Computed values

r2SCAN run on Sc3Ni4B4C3 in I4/mmm finished: elastic constant (C11) = 315 GPa, elastic constant (C12) = 148 GPa, elastic constant (C13) = 121 GPa, elastic constant (C33) = 360 GPa, elastic constant (C44) = 82.3 GPa, elastic constant (C66) = 159 GPa
r2SCAN run on NiB in I41/amd finished: resistivity times mean free path along worst axis = 12.0 ×10⁻¹⁶ Ω m²
r2SCAN+U run on YbCrF5 in C2/c finished: volume = 14.6 Å³/atom
r2SCAN shifted to the HSE06 gap run on Ac2(CN2)S2 in C2/m finished: refractive index at long wavelengths = 2.17, electronic permittivity = 4.69, refractive index at 589 nm = 2.24, birefringence at long wavelengths = 0.277, birefringence at 589 nm = 0.305, Abbe number = 23
r2SCAN + spin-orbit coupling run on LaY3S6 in P21/m finished: valence spin splitting = 0.00 meV, valence spin splitting coefficient α = 0.00 eV Å, conduction spin splitting = 0.00 meV, conduction spin splitting coefficient α = 0.00 eV Å
r2SCAN+U+rVV10 run on KCu4Cl7 in Pmn21 finished: states at the Fermi level = 0.15 per eV per atom
r2SCAN+U run on KCeO2 in R-3m finished: bulk modulus = 73 GPa
r2SCAN run on Ca2Ir2ZnAl in Ibam finished: states at the Fermi level per eV per atom of its element (Ca 3d) = 0.21, states at the Fermi level per eV per atom of its element (Ir 5d) = 0.18, states at the Fermi level per eV per atom of its element (Zn 3d) = 0.008, states at the Fermi level per eV per atom of its element (Al 3p) = 0.19
r2SCAN shifted to the HSE06 gap run on RbLi2(IO3)3 in P21/c finished: refractive index at long wavelengths = 1.83, electronic permittivity = 3.35, refractive index at 589 nm = 1.87, birefringence at long wavelengths = 0.109, birefringence at 589 nm = 0.120, Abbe number = 30
r2SCAN run on Zr3CoAl2C in Fd-3m (remark: metallic, and in good metals electrons carry most of the heat) finished: bulk over shear modulus = 1.53, longitudinal sound speed = 7.08 km/s, transverse sound speed = 4.19 km/s, mean sound speed = 4.64 km/s, Debye temperature = 551 K, minimum lattice thermal conductivity = 1.4 W/(m K)
r2SCAN shifted to the HSE06 gap run on SrMgPaN3 in P21/m finished: refractive index at 589 nm (at 36° from a) = 2.36, refractive index at 589 nm (at 48° from c) = 2.48, refractive index at 589 nm (along b) = 2.60
r2SCAN run on ordered ZrNi2In0.5Ga0.5 in P-3m1 (remark: metallic, and in good metals electrons carry most of the heat) finished: bulk over shear modulus = 2.52, longitudinal sound speed = 5.39 km/s, transverse sound speed = 2.74 km/s, mean sound speed = 3.07 km/s, Debye temperature = 370 K, minimum lattice thermal conductivity = 0.99 W/(m K)
r2SCAN run on Cu6GaGe in P-6m2 finished: interband ε2 (0.5 eV) = 91, interband ε2 (0.75 eV) = 41, interband ε2 (1 eV) = 18, interband ε2 (1.25 eV) = 9.4, interband ε2 (1.5 eV) = 5.6, interband ε2 (2 eV) = 16
r2SCAN run on LaCo2Al10 in Cmcm finished: states at the Fermi level = 0.32 per eV per atom
r2SCAN run on CrMn3Ge in Cm finished: quadrupole coupling size (Ge) = 9.24 MHz, highest NQR line (Ge) = 1.54 MHz
r2SCAN+rVV10 run on Rb2CaUSe4 in P2/m finished: mean electron effective mass = 3.60 m_e
r2SCAN run on NbAuZn in I4mm finished: bulk modulus = 162 GPa
r2SCAN run on CuAl2-type Ta2Ni finished: reflectance (450 nm) = 51 %, reflectance (550 nm) = 58 %, reflectance (633 nm) = 59 %, reflectance (650 nm) = 59 %
r2SCAN+U+rVV10 run on GdCrI6 in C2 finished: electrons per atom (filled shells, Gd 5d) = 1.8, electrons per atom (filled shells, Gd 4f) = 7.1, band centre from the valence band top (filled shells, Gd 4f) = -4.69 eV, electrons per atom (filled shells, Cr 3d) = 4.7, band centre from the valence band top (filled shells, Cr 3d) = -2.38 eV, electrons per atom (filled shells, I 5p) = 5.3
r2SCAN run on AcCuZr2N4 in Cmcm finished: distance to the next valence band = 0.02 eV
r2SCAN run on Ru4AuAl5 in P4/mmm finished: mean interband ε2 from 800 to 2500 nm = 17
r2SCAN run on DyAuGe in P63mc (remark: metallic, and in good metals electrons carry most of the heat) finished: bulk over shear modulus = 2.04, longitudinal sound speed = 3.86 km/s, transverse sound speed = 2.10 km/s, mean sound speed = 2.34 km/s, Debye temperature = 254 K, minimum lattice thermal conductivity = 0.59 W/(m K)
r2SCAN run on ScZrCoRu in P4mm finished: plasma frequency = 4.22 eV, rms Fermi velocity = 5.81 ×10⁵ m/s, resistivity times mean free path = 16.7 ×10⁻¹⁶ Ω m², lowest plasma frequency = 4.16 eV, highest plasma frequency = 4.34 eV, resistivity times mean free path along best axis = 15.4 ×10⁻¹⁶ Ω m²
r2SCAN run on TlSr2AtO6 in R3 finished: field gradient Vzz (Tl) = 4.36 ×10²¹ V/m², field gradient's asymmetry (Tl) = 0.00, field gradient Vzz (At) = -1.57 ×10²¹ V/m², field gradient's asymmetry (At) = 0.00